## Na2SrGeS4 in I-42m
r²SCAN results
density: 2.89 g/cm³
energy above competing phases: 42 meV/atom
cohesive energy: 3.80 eV/atom
experiment: Na2SrGeS4 (trigonal, R3c): density = 2.998 g/cm³ (calculated from X-ray cell)

## LiTlCd2Te4 in Pmn21
r2SCAN+rVV10 results
density: 5.75 g/cm³
energy above competing phases: 36 meV/atom
cohesive energy: 2.59 eV/atom

## Mg2Pd2In in P4/mbm
r²SCAN results
density: 6.98 g/cm³
energy above competing phases: 35 meV/atom
cohesive energy: 3.38 eV/atom
states at Fermi level: 0.36 per eV per atom

## RbPa3O8 in P-3m1
r2SCAN+rVV10 results
density: 8.47 g/cm³
cohesive energy: 7.28 eV/atom

## Ho5Tm3Os2Al2 in F-43m
r²SCAN results
density: 9.92 g/cm³
energy above competing phases: 27 meV/atom
states at Fermi level: 0.71 per eV per atom

## Hf15MoC16 in R-3m
r²SCAN results
density: 12.48 g/cm³
energy above competing phases: 18 meV/atom
cohesive energy: 7.98 eV/atom
states at Fermi level: 0.13 per eV per atom

## Sc3Re2Si3 in Cmcm
r²SCAN results
density: 7.18 g/cm³
energy above competing phases: 76 meV/atom
cohesive energy: 5.81 eV/atom
states at Fermi level: 0.50 per eV per atom

## Zr19N20 in R3m
r²SCAN results
density: 6.97 g/cm³
energy above competing phases: 13 meV/atom
cohesive energy: 7.14 eV/atom
states at Fermi level: 0.16 per eV per atom